First-principles data

When NiPt6Cu5 in P2/m is calculated with DFT (r2SCAN), the resistivity–mean free path product along the worst axis is 12.3 ×10⁻¹⁶ Ω m² and the degree of spin polarization of the current is 49 %.

We ran r2SCAN+U on CsCr2ZrO8 in P-3m1 and found that its magnetic moment is 0.08 μ_B/atom.

When Sc2Co2Sn in Immm is calculated with DFT (r2SCAN), the ωp is 3.07 eV, the root mean square (RMS) electron velocity on the Fermi surface is 3.69 ×10⁵ m/s, the resistivity–mean free path product (ρλ) is 22.2 ×10⁻¹⁶ Ω m², the smallest principal plasma frequency is 1.94 eV, the maximum plasma frequency is 4.42 eV and the ρ0λ along the best axis is 11.8 ×10⁻¹⁶ Ω m².

We ran hybrid DFT (HSE06) on ordered Cs2Se0.5S0.5 in P4/mmm and found that its calculated min. direct gap is 2.80 eV and its calculated electronic band gap Eg with SOC included is 2.77 eV.

When Y3Ga5Al6 in Pmmn is calculated with DFT (r2SCAN), the mean Bader basin volume V_Bader of Y is 16.5 Å³, the mean Bader basin volume V_Bader of Ga is 26.1 Å³ and the mean Bader basin volume V_Bader of Al is 14.0 Å³.

When SrZnP2 in Pnma is calculated with DFT (r2SCAN), the Fermi-level density of states is 0.067 per eV per atom.

We ran DFT (r2SCAN) on BaPt2Si2 in C2/m and found that its average volume per atom is 22.5 Å³/atom.

We ran r2SCAN+rVV10 on C6H18N4O6 in P21/c and found that its mean Bader basin volume V_Bader of C is 8.0 Å³, its mean Bader basin volume V_Bader of H is 5.0 Å³, its mean Bader basin volume V_Bader of O is 16.1 Å³ and its mean Bader basin volume V_Bader of N is 9.0 Å³.